r²SCAN on r²SCAN+rVV10 geometries predicts that a surface Si atom (bonded to Cl, Ge and Si, and to O of the adsorbate; 2.3 Å below the adsorbate-free surface's top heavy atom) beside intact adsorbed O2 on Si₀.₅Ge₀.₅(100)-(2×1) slab whose dimer atoms each carry one Cl (0.82 nm⁻² coverage) (remark: one random arrangement of the alloy; at best metastable, as a reacted form is lower; a bond of the surface opens) has a Bader charge of Si (ground state) of 1.33 e and a Bader charge of Si (with the core hole, counting its charge) of 0.70 e.